Calculated properties

crystal, space group, case, functional, remark, result
Mo2SSe3, Pmm2, "neutral Mo vacancy (site 4 of 4), 48-atom cell", rVV10, "doubtful: the moment doesn't fit the electron count, so bands are partly filled on this k-mesh", net spin moment of the cell 1.83 μB; largest spin moment on one atom 0.131 μB
TaInMn2O6, R3, "neutral Mn-on-In antisite defect, 40-atom host supercell", r2SCAN, -, net spin moment of the cell 6 μB; largest spin moment on one atom 4.334 μB
W2Ta3TiN6, P3m1, "P on the N site (site 4 of 6), x_P = 16.7%", HSE06, -, net spin moment of the cell 0.929 μB; largest spin moment on one atom 0.530 μB
TiHf2Pb3O9, P3m1, "Sb on the Hf site (site 1 of 2), 1/4 substitution", r2SCAN, -, net spin moment of the cell 1.001 μB; largest spin moment on one atom 0.260 μB
Rb4CsF5, C2/m, "neutral F monovacancy (next to 1 Cs and 5 Rb), 30-atom host supercell", PBEsol, -, net spin moment of the cell 1 μB; largest spin moment on one atom 0.022 μB
InVF3, Pm-3m, "Mo on the vanadium site, 1/6 substitution", r2SCAN, "doubtful: the k-mesh, or the interpolation on it, may be too coarse", net spin moment of the cell 0.344 μB
Mo3S5Se, P3m1, "Bi substituting for Mo (site 2 of 3), 1 in 12", r2SCAN+rVV10, -, net spin moment of the cell 1 μB; largest spin moment on one atom 0.236 μB
GaCr3Zn2Se8, R-3m, "neutral Ga-on-Cr antisite defect, 28-atom host supercell", PBEsol, not the ground state, net spin moment of the cell 14.95 μB; largest spin moment on one atom 2.858 μB
NiWO4, P2/c, "Li substituting for Ni, 1 in 4", r2SCAN+rVV10, not the ground state, net spin moment of the cell 5.001 μB; largest spin moment on one atom 1.494 μB
rock-salt stannous selenide, -, "Nb on the Sn site, x_Nb = 6.25%", r2SCAN, -, net spin moment of the cell 3 μB; largest spin moment on one atom 2.134 μB
cubic spinel cadmium indium oxide, -, "Mg on the In site, x_Mg = 25%", LAK, -, net spin moment of the cell 1 μB; largest spin moment on one atom 0.130 μB
K2NaGaI4, P2/m, "Se substituting for I (next to 2 Ga, 3 K and 1 Na), 6.25% Se", HSE06, -, net spin moment of the cell 1 μB
Cd4Zn2Se5Te, Cm, "neutral Zn vacancy (next to 3 Se and 1 Te), 36-atom cell", AM05, "doubtful: the moment doesn't fit the electron count, so bands are partly filled on this k-mesh", net spin moment of the cell 1.074 μB; largest spin moment on one atom 0.406 μB
AlLaB2O6, R-3, "Ti on the La site, 1/4 substitution", LDA, -, net spin moment of the cell 1 μB; largest spin moment on one atom 1.057 μB
MgAl2O4 (magnesium aluminium oxide), I41/amd, "H on the O site, 1/16 substitution", LAK, -, net spin moment of the cell 1 μB; largest spin moment on one atom 0.107 μB
Zn2MgSe2Te, Imm2, "Bi on the Mg site, 1/5 substitution", PBEsol, -, net spin moment of the cell 1 μB; largest spin moment on one atom 0.262 μB